| crystal | system | functional | work function φ [eV] |
|---|---|---|---|
| Sr4Mg3 | (110)-oriented film, ca. 9 Å thick | SG4 | 2.69 |